Calculated properties

crystal; symmetry; method; remark; mean electron mass [electron masses]
orthorhombic InTlAl3Sb5; Imm2; r2SCAN meta-GGA; -; 0.05
rhombohedral In4Al4PAs7; R3m; DFT (PBEsol); -; 0.05
monoclinic Sr2Ca2SiGeO8; C2; vdW-DF3-opt2; -; 0.42
K3RbCdAs2; R3m; MN15-L; -; 0.25
HgSnSe; P3m1; optPBE-vdW; -; 0.25
orthorhombic Sr2TaNO3; Cmcm; DFT (PBEsol); doubtful; 0.27
In2Te5; I4/m; r2SCAN meta-GGA; doubtful; 0.32
orthorhombic InBiO4; Cmmm; mBJ; -; 0.20
monoclinic Sc2TlO4F; C2/m; r2SCAN meta-GGA; -; 0.38
trigonal CaMg2PAs; P3m1; r2SCAN meta-GGA; -; 0.40
orthorhombic Zr2TiSiO8; C222; HSE06 hybrid DFT; -; 1.15
Ga2SiTe; I-42d; DFT (PBEsol); -; 0.15
tetragonal Th4N4BrCl3; I4mm; r2SCAN meta-GGA; -; 0.71
Sc2GaAlN4; P4mm; r2SCAN meta-GGA; doubtful; 0.28
tetragonal LiBiTi2O6; P4mm; vdW-DF3-opt1; doubtful; 0.95
NaLi3H4Se4; C2; r2SCAN meta-GGA; -; 0.40